{"formula": "InGa3N2Sb2", "sg": "Cm", "xc": "DFT (PBEsol)", "density of states within about 0.2 eV of the Fermi energy [states/eV per atom]": 0.268}
{"formula": "BiBa2SbO6", "sg": "R-3", "xc": "HSE06@PBE", "remark": "doubtful: the step to a band edge, which was taken from another method's bands, may not hold here", "calculated direct band gap [eV]": 4.144}
{"formula": "Hf2SnGeO8", "sg": "C2/m", "xc": "DFT (PBEsol)", "mean atomic volume [Å3/atom]": 10.5}
{"formula": "Pd5Hg", "sg": "P3m1", "case": "+0.5% biaxial strain in the (11-20) plane", "xc": "DFT (PBE)", "remark": "doubtful", "density of states within about 0.4 eV of the Fermi energy [states/eV per atom]": 1.244}